Computed values

* half-Heusler ScAuSn [F-43m]: hybrid DFT (HSE06) computed lowest direct band-gap energy E_dir 1.825 eV
* pyrochlore Sn2Ta2O7: DFT (PBEsol) computed lowest direct band-gap energy E_dir 1.591 eV